Simulation summary

outward fluorine transport at the (100)-oriented rhodium surface (least tightly bound of 6 adsorbed F per cell (10.4 per nm²), returning to its most stable surface site from its most stable site up to 2.15 Å below, with the others kept on the surface) was studied in r2SCAN+rVV10 on rescaled rev-vdW-DF2 geometries (remark: not checked against measurements; metastable, as a structure with another adatom moved lies lower; the saddle leads to a state with another adatom moved; not the effective barrier, as the route passes a lower minimum that would trap the atom), where its saddle-point energy relative to the initial site, ZPE not included equals 0.01 eV.
Within r2SCAN-D4//ωB97X-D3(BJ), VCl4 + HCOOH → V(HCOO)Cl3 + HCl (gas-phase protonolysis) (remark: the same calculation in ωB97M-V missed its lab check on transition metals' reaction enthalpies) is found to have an enthalpy of reaction at 298 K of 16.4 kJ/mol.
the aqueous cleavage of the Ti-N bond of Ti(NH2)3-NHTi(NH2)3 (a cluster model of a nitrogen-rich nitride of Ti) by HO2⁻ (keeping its O-O bond) (3 extra explicit H2O, [etchant] = 1 M, incoming ligand coordinates to the metal first) was studied in ωB97M-V/SMD//B3LYP-D4 (remark: this method missed its lab check; includes the metal's uptake of water; the metal may hold too few waters; forms with a further bridge, which can be much lower, were left out), where its ΔE_elec of I3 relative to the reactant asymptote, bond intact and a new group other than water on the metal equals -461.4 kJ/mol, its electronic energy of the fourth intermediate relative to the separated reactants (with the bond whole and a new group other than water on the metal) equals -533.8 kJ/mol, its ΔEel(separated reactants → TS4, Ti–N scission) equals -482.5 kJ/mol and its product complex (PC) electronic energy relative to infinitely separated reactants equals -512.3 kJ/mol.
Within HSE06 hybrid DFT, polar orthorhombic (Pca21) Hf0.25Zr0.75O2 with Gd on 6.25% of the cation sites and compensating vacancies on 1.56% of the O sites (stress-free, one quasi-random Zr23Hf7Gd2O63 cell, single domain, axis 1 the long one and 3 along the polarization as counted from fluorite) (remark: not checked against measurements) is found to have an e33 of -1.29 C/m², an e31 of -1.69 C/m², an e32 of -1.63 C/m², an e15 of -0.28 C/m² and an e24 of 0.58 C/m².
Within PBEsol on rescaled r2SCAN geometries, F at a vacancy trap on the N sublattice of Nb4N3 (space group I4/mmm) (energetically most favorable N site) (remark: not checked against measurements; the lowest interstitial has a host atom off its site, which may take a high barrier to reach) is found to have a base-10 logarithm of the number of vacancies per host atom needed to bind half of the fluorine atoms at 100 °C of -13.0, a base-10 logarithm of the number of vacancies per host atom needed to bind half of the fluorine atoms at 400 °C of -7.1 and a base-10 logarithm of the number of vacancies per host atom needed to bind half of the fluorine atoms at 800 °C of -4.4.
Within HSE06 hybrid DFT, Sn substituting for Ga, with H added, near the a-Al2O3/a-InGaZnO4 interface (2.5 Å from interface 2 on the amorphous InGaZnO4 side) (remark: one site in one model; includes a wider rearrangement of the stack; not checked against measurements) is found to have an EB, positive when bound, relative to interstitial H 4.7 Å deep in amorphous InGaZnO4, EF = E_VBM of amorphous InGaZnO4 of -0.60 eV, an Eb (positive if bound) vs. interstitial H 4.7 Å into amorphous InGaZnO4, EF at mid-gap of amorphous InGaZnO4 of -0.60 eV and a H dissociation energy to interstitial H 4.7 Å into a-InGaZnO4, EF at the CBM of a-InGaZnO4 of -0.60 eV.
HCl-mediated Ga–O bond scission in the Ga2O3 model cluster Ga(OH)F(H2O)-OGa(OH)2(H2O) in water (reactants plus 3 explicit H2O, preformed etchant complex conc. 1 M, incoming group attaches to the metal first) was studied in ωB97M-V/C-PCM//B3LYP-D4 (remark: this method missed its lab check; includes the metal's uptake of water; the metal may hold too few waters; forms with a further bridge, which can be much lower, were left out), where its Gibbs free energy of association of the separated reactants into the reactant complex at 25 °C equals -77.4 kJ/mol, its G_rel of the 1st TS (forming Ga–Cl bond, 25 °C, zero at separated reactants) equals -44.8 kJ/mol, its Gibbs free energy of the intermediate (bond intact, new non-water ligand on the metal) relative to the separated reactants at 25 °C equals -84.9 kJ/mol, its ΔG(isolated reactants → transition state 2) for cleavage of the Ga–O bond at 25 °C equals -33.5 kJ/mol and its ΔG(separated reactants → product complex) at 25 °C equals -54.4 kJ/mol.
Pt(PF3) adsorbed on silicon-terminated PtSi(011) (lattice axes b < a < c) with a precoverage of 10.1 Si per nm² (in-plane cell area 1.58 nm²) was studied in RPBE//rev-vdW-DF2 (remark: the same calculation in rev-vdW-DF2 missed its lab check on clean surfaces), where its formation energy referenced to solid Pt and gas-phase HF, PH3 and H2 equals -2.84 eV and its ΔE_ads relative to the clean surface (positive = weaker adsorption) equals -0.46 eV.
a lone Nb adatom at a step of Pt(100) whose edge runs along a close-packed row was studied in RPBE (remark: the same calculation in r2SCAN+rVV10 missed its lab check on barriers; the adatom is metastable, as it's lower once it enters or rearranges the surface), where its migration barrier on the upper terrace, by hopping equals 1.725 eV, its migration barrier along the step bottom, by hopping equals 0.962 eV, its step-down diffusion barrier via the hopping mechanism, relative to the upper-edge site equals 1.954 eV, its saddle-point energy for hopping down the step relative to the terrace-diffusion saddle point equals 0.507 eV, its Ea for step descent by exchange (initial state at the upper step edge) equals 0.137 eV and its step-edge (Ehrlich–Schwoebel) barrier for interlayer exchange, descent saddle minus terrace saddle equals -1.310 eV.
Within TASK on r2SCAN geometries, SiGe (F-43m) with Zn on 3.12% of the Ge sites (7.3×10²⁰ cm⁻³) (ordered alloy, periodic array of neutral dopants, at the undoped r2SCAN lattice, no spin-orbit coupling) (remark: not checked against measurements) is found to have a rigid-band EV − EF of the undoped host at the same hole density of 0.501 eV and a Fermi-level density of states N(EF) for the same number of holes in rigid host bands of 5e+21 per eV per cm³.
Within HSE06 hybrid DFT, an iron–lithium defect pair (Fe_Ga–Li_i) in monoclinic gallium(III) oxide (charge +1, spin 5/2, on the Ga site with 6 O at a mean 2.00 Å, about C1 symmetry, nucleus: Fe with 6 O at 1.94 to 2.15 Å, part of the defect and with the most spin) (remark: transition-metal guests' couplings missed their lab check; the orbital term is left out, and may be large) is found to have a ⁵⁷Fe Fermi contact coupling of -20.8 MHz and an axial component T of the ⁵⁷Fe hyperfine tensor (A∥ = a_iso + 2T) of 0.09 MHz.
A beryllium–phosphorus defect pair (Be_In–P_In) in zinc-blende indium(III) phosphide (space group F-43m) (ground-state configuration in each charge state) was studied in r2SCAN meta-GGA, where its lowest eigenvalue of the elastic dipole tensor in charge state 0 (positive for lattice expansion) equals -18.6 eV, its intermediate eigenvalue of the elastic dipole tensor in charge state 0 (positive for lattice expansion) equals -18.0 eV and its largest principal value of the elastic dipole tensor in charge state 0 (positive for lattice expansion) equals -9.4 eV.
Within ωB97M-V/SMD//B3LYP-D4, Si cluster model Si(SiH3)(OH)2-H undergoing Si-H oxidation by H2SO5 in water (3 extra waters included explicitly, relative to the preassociated etchant at 1 M, multistep oxidation path) (remark: this method missed its lab check) is found to have a gas-phase electronic component of the free-energy barrier at 25 °C of 30.1 kJ/mol, a continuum solvation contribution to ΔG‡ at 25 °C of 19.5 kJ/mol, a zero-point component ΔE_ZPE of the Gibbs activation energy at 25 °C of -3.1 kJ/mol, a ΔH_therm contribution to ΔG‡(25 °C) of 0.2 kJ/mol and a −TΔS contribution to ΔG‡ at 25 °C of 50.2 kJ/mol.
Within r2SCAN ΔSCF on r2SCAN+rVV10 geometries, a C atom (bonded to H and 2 C; C-C 1.39 Å) of intact adsorbed pyridine on bare (10-10) face of GaN (coverage = 1.01/nm2) (remark: not checked against measurements) is found to have an initial-state part of the C 1s shift (relative to C bonded to H and 2 C in gaseous pyridine, 1.39 and 1.39 Å from its heavy neighbours) of 1.73 eV.
A boron–nitrogen defect pair (B_Si–N_O) in sinoite (disilicon dinitride oxide) (ground-state configuration in each charge state) was studied in DD-r2SCAN (remark: the supercell may bias an open shell's anisotropy; not checked against measurements), where its ∂E^f/∂ε_biax, (001) plane, tensile ε > 0, q = +1, EF = VBM equals 8 meV/% and its formation energy strain slope, uniaxial tension ∥ [100], q = +1, EF − E_VBM = 0 equals 22 meV/%.
Within binary-encounter-Bethe (BEB) theory on G0W0 levels//ωB97X-D3(BJ), gaseous MgH(OiPr) (name: hydrido(isopropoxo)magnesium) (remark: this method missed its lab check) is found to have a maximum total electron-impact ionization cross section of 14.2 Å².
Within r2SCAN on HSE06 geometries, a barium–barium defect pair (Ba_Hf–Ba_Hf) in baddeleyite-type hafnia (charge -1, spin 1/2, about C1 symmetry, nucleus: Hf with 7 O at 2.07 to 2.32 Å, 3.79 Å from the atom with the most spin) (remark: this charge is never the stable one; the isotropic part lacks core polarization) is found to have a ¹⁷⁷Hf isotropic hyperfine parameter a_iso of 9.68 MHz and a ¹⁷⁷Hf dipolar HFC A_dip (A∥ = A_iso + 2A_dip) of 4.04 MHz.
Within binary-encounter-Bethe (BEB) theory on G0W0 levels//ωB97X-D3(BJ), gaseous IrBr4 (name: iridium tetrabromide) (remark: not checked against measurements; a ground state's spin is unsure) is found to have a maximum total electron-impact ionization cross section of 23.3 Å² and an electron ionization (EI) cross-section peak energy of 62 eV.
An O atom (bonded to 4 In; 3.36 Å from the defect) at interstitial H (charge -1; as H on metal; nearest metals In at 1.8 Å, In at 1.9 Å, In at 3.1 Å, In at 3.3 Å and Ga at 3.4 Å) in amorphous 3:1:1 indium-gallium-zinc oxide was studied in r2SCAN meta-GGA (remark: such values missed their lab check; a learned potential made the glass; usually not the lowest form at this charge), where its ¹⁷O C_Q equals 2.75 MHz and its asymmetry parameter η of the electric field gradient tensor equals 0.59.
Within DFT (PBEsol), atomic site-swapping disorder in titanium monosilicide (space group Pnma) (LRO parameter η = 0.50 (η = 1 perfectly ordered, η = 0 random), spins initialized parallel) (remark: the lattice partly rebuilt itself on relaxing; a cell changed shape, which a film might not allow; relaxed without spin) is found to have an estimated relative weight of Ti states in the Fermi-level PDOS of 93 % and an estimated relative weight of Si states in the Fermi-level PDOS of 7 %.
Within DD-PBE0 on HSE06 geometries, a fluorine–vacancy defect pair (F_O–V_O) in zircon-type ZrSiO4 (charge -2, spin 1/2, about Cs symmetry, nucleus: Si with 2 O at 1.73 Å and 1 Zr at 2.52 Å, 2.52 Å from the atom with the most spin) is found to have a Voronoi atomic spin population ρ of 0.176 electrons.
A zirconium dopant on a gallium site (Zr_Ga) in indium gallium zinc oxide (space group R3m) (ordered host, 1×10²⁰ defects per cm³ in charge state +1, excluding free-carrier scattering) was studied in HSE06 (partly with r2SCAN force constants) + T-matrix and Boltzmann transport (remark: the same calculation in r2SCAN missed its lab check on dopants that give free carriers; the real, disordered material conducts heat much less well), where its average phonon-defect scattering rate at 1.5 THz due to the mass difference only equals 0.052 ns⁻¹.
Within r2SCAN molecular dynamics, the recoil ejection of H from the surface of Si(111), with one H on each top Si atom, then modified (added HCl: 5.2 per nm²) (kick along the outward normal to the H atom, which has 1 H-Si bond to the surface and lies 2.27 Å below the highest atom, 1.15 nm² cell at 0 K, one trajectory after a recoil of 4.203 eV) is found to have a perpendicular kinetic energy E⊥ of H at 1.94 fs of 3.67 eV, a perpendicular kinetic energy E⊥ of H at 4.11 fs of 2.41 eV, a perpendicular kinetic energy E⊥ of H at 6.85 fs of 1.13 eV, a perpendicular kinetic energy E⊥ of H at 11.13 fs of 0.44 eV, a perpendicular kinetic energy E⊥ of H at 17.61 fs of 0.16 eV and a perpendicular kinetic energy E⊥ of H at 29.04 fs of 0.10 eV.
W_Ti at the coincidence-site interface between C54 TiSi2(001) and bcc-Ta(110) (solute coverage of one atom per 1.18 nm², 6 surface cells matched to 15, twisted by 10.7°, Ta under 1.6% and 0.2% strain, shortest axis taken as a and longest as c) was studied in DFT (PBEsol) (remark: the same calculation in r2SCAN missed its lab check; an idealized interface, with no sites tried inside the Ta; the conductor would break within itself first), where its Rice-Wang change in work of separation per solute atom, solute on the TiSi2 fracture surface (negative if embrittling) equals 0.21 eV.
Within HSE06 on r2SCAN geometries, an O atom (bonded to 1 Ga and 3 Zn; 3.86 Å from the defect) at an O vacancy holding one H (charge -1; as H on metal; the missing O was bonded to 2 Ga and 2 Zn; nearest metals Ga at 1.1 Å, Ga at 1.7 Å, Zn at 2.3 Å, Zn at 2.4 Å and Zn at 3.5 Å) in non-crystalline Ga-Zn oxide of metal composition Ga:Zn = 1:1 (remark: such values missed their lab check; a learned potential made the glass; metals trap two of the electrons) is found to have a ¹⁷O C_Q of 4.43 MHz.
An In atom (with a share of the trapped electrons; neighbours O at 2.19, 2.20, 2.26, 2.28 and 2.44 Å; nearest metal Ga at 3.07 Å; 1.91 Å from the defect) at an O vacancy (charge 0; the missing O was bonded to 2 In and 2 Ga; nearest metals Ga at 1.7 Å, In at 1.9 Å, Ga at 2.6 Å, In at 2.7 Å and Ga at 3.6 Å) in amorphous In-Ga-Zn oxide (In:Ga:Zn = 2:3:1) was studied in LAK ΔSCF on r2SCAN geometries (remark: not checked against measurements; a learned potential made the glass), where its In 3d core-level shift (CLS) from the mean In binding energy in the pristine film equals -0.25 eV.
Ge(110), with one H on each top Ge atom, after replacing 2.2 H per nm² by Cl (1.36 nm² cell) was studied in r2SCAN+rVV10 (remark: from a provisional projection), where its baseline mean ICOHP per surviving Ge–Ge back bond, prior to modification, surface Ge that goes on to bond 1 added Cl equals -5.32 eV and its bond-averaged ICOHP for intact back bonds from surface Ge with 1 added Cl to neighboring Ge, after modification equals -5.32 eV.
Within PBE0-D3(BJ) on r2SCAN+rVV10 geometries, the reaction Ta-O + HCl → Ta-Cl + H-O of one molecule with one Ta-O bond in amorphous-phase Ta2O5 (one typical bond, r = 1.9 Å, θ(Ta–O–Ta) = 141°, nearest neighbors of attacked Ta: 6 O, of leaving O: 2 Ta) (remark: a learned potential made the glass) is found to have a calculated Γ-point band gap of the cell before the molecule is introduced of 5.52 eV.
Within B3LYP-D4/C-PCM, the first transition state in the aqueous cleavage of the Si-O bond of Si(OH)3-OH by H3PO4 (no further explicit waters, etchant at 1 mol/L, associative path; at this point: Si-O forms and H transfer) is found to have a r(Si–O_leaving) of 1.691 Å, an abs(ν_imag) of 382 1/cm, a silicon–oxygen separation along the forming bond of 1.953 Å and a ∠(forming bond, bond to LG) of 172 degrees.
Within r2SCAN meta-GGA, an O vacancy near an interface of the ZrO2/SiO2/Si(001) stack (second SiO2/ZrO2 interface (3), 0.8 Å into the amorphous SiO2, mixed site with 1 Si and 2 Zr bonds) (remark: one site in one model; one charge is only metastable; a nearby site is lower; a lower state of another sort isn't counted; the same calculation in HSE06 missed its lab check) is found to have an ε(0/-1) − E_VBM, Si of 1.03 eV.
anatase TiO2:Ga,Cl (1 Ga replacing Ti, 1 Cl replacing O, 16-formula-unit cell) (fully optimized lattice, most stable atomic arrangement found) was studied in r2SCAN+rVV10 (remark: this method missed its lab check; the rutile cell can't hold a distortion that may lower it; these methods wrongly put other TiO2 phases below rutile), where its E − E_rutile equals 28.5 meV per formula unit.
The etch step (*O)2SiCl2 + HCl(g) → (*O)SiCl3 + *OH (HCl breaking the Si-O back bond) on OH-terminated α-quartz SiO2(0001) (geminal silanols, 9.7 OH/nm²) (simulation cell of 1.44 nm²) was studied in r2SCAN+rVV10, where its ZPE(TS) − ZPE(adsorbed reactant) equals 0.07 eV, its zero-point vibrational energy (ZPVE) contribution to the transition state energy relative to isolated reactants equals 0.12 eV, its change in zero-point energy upon adsorption, before reaction equals 0.05 eV and its vibrational zero-point correction to the product energy with respect to the infinitely separated reactants equals 0.12 eV.